When a pair made of hafnium-site aluminum and hafnium-site tantalum (Al_Hf–Ta_Hf) in o-hafnia (space group #29) (spin-1/2 center with charge -1 and roughly C1 symmetry) is calculated with r2SCAN on HSE06 geometries (remark: the electron may be partly the host's own), the total spin-up minus spin-down population of the Al atoms is 0.00 electrons, the total spin-up minus spin-down population of the Hf atoms is 0.08 electrons, the total spin-up minus spin-down population of the O atoms is 0.23 electrons and the total spin-up minus spin-down population of the Ta atoms is 0.68 electrons. When the Si-N bond-breaking reaction in wet etching of silicon nitride by aqueous F⁻ (cluster model SiF3-N(SiH3)2) (etchant 1 mol dm⁻³, 1 additional explicit solvent water, associative mechanism) is calculated with ωB97M-V/SMD//B3LYP-D4 (remark: this method missed its lab check; with so few waters the barrier may be far off; ωB97M-V's Si-N barriers are far below those from measured etch rates), the effective activation Gibbs energy at 25 °C (maximum rise above the lowest preceding minimum, reactants included) is 73.3 kJ/mol and the common logarithm of the transition-state theory (TST) rate per bond per second in 1 molar etchant at 25 °C is 0.0. When N on C's site next to a vacancy of C in 4H-SiC (space group P63mc) (on the hexagonal site of C and the quasi-cubic site of C, net spin 0 μB at charge +3 and 1 μB at charge +2, in a metastable form at charge +2) is calculated with r²SCAN (remark: the pair isn't bound at some charges), the ΔQ (+3/+2) is 1.62 amu^½ Å and the maximum atomic displacement between charge states +3 and +2 is 0.18 Å. We ran G0W0@ωB97X-D3(BJ)//ωB97X-D3(BJ) on gaseous ZrCp(NMe2)3 (name: (cyclopentadienyl)tris(dimethylamido)zirconium) (remark: not checked against measurements) and found that its ionization energy of occupied level 13, counted from the highest, degenerate levels grouped is 15.0 eV, its ionization energy of occupied level 14, counted from the highest, degenerate levels grouped is 15.3 eV, its ionization energy of occupied level 15, counted from the highest, degenerate levels grouped is 15.6 eV, its ionization energy of occupied level 16, counted from the highest, degenerate levels grouped is 17.4 eV, its ionization energy of occupied level 17, counted from the highest, degenerate levels grouped is 17.9 eV and its ionization energy of occupied level 18, counted from the highest, degenerate levels grouped is 19.4 eV. When an O atom (bonded to 3 Ga; 3.19 Å from the defect) at an O vacancy (charge +2; the missing O was bonded to 1 In and 2 Ga; nearest metals Ga at 2.5 Å, In at 2.7 Å, In at 3.4 Å, Ga at 3.6 Å and Ga at 3.7 Å) in amorphous indium-gallium oxide (1:5 In:Ga) is calculated with r²SCAN (remark: such values missed their lab check; a learned potential made the glass; includes a lasting rearrangement of the glass), the C_Q (e²qQ/h) of ¹⁷O is 5.32 MHz and the quadrupolar asymmetry parameter ηQ is 0.69. When Li on Ga's site next to interstitial Li in wurtzite GaN (space group P63mc) (charge 0, spin 1/2, about Cs symmetry, nucleus: Li with 4 N at 1.85 to 2.29 Å, 1 Li at 2.03 Å and 3 Ga at 2.47 to 2.58 Å, part of the defect, 3.11 Å from the atom with the most spin) is calculated with DD-PBE0 on HSE06 geometries, the isotropic HFCC of ⁷Li is 3.54 MHz, the anisotropic ⁷Li hyperfine constant b (A∥ = a + 2b) is 0.65 MHz, the e²qQ/h for ⁷Li is -0.41 MHz and the net unpaired spin inside the atomic Voronoi polyhedron is -0.001 electrons. When the band of the Si-O stretch of OH bonded to Si (mixed with the motion of the slab's own bonds; 3 modes per cell) at the reacting site before the step O-HfBr3* + H2O → O-HfBr2(OH)* + HBr (earlier: HfBr4 binds at O-H and loses Br as HBr) on α-cristobalite SiO2(101) with 4.9 single silanols per nm² (1.6 nm² cell) is calculated with rev-vdW-DF2 (remark: not checked against measurements), the infrared band strength per cell for out-of-plane polarisation is 27 km/mol. We ran B3LYP-D4/C-PCM on the second intermediate in the aqueous cleavage of the Si-O bond of SiF3-OAl(OH)2(H2O) (a cluster model of a silicate of Al) by F⁻ (3 further explicit waters, etchant at 1 mol/L, associative path; at this point: adduct) and found that its Si–O distance to the leaving group is 1.693 Å.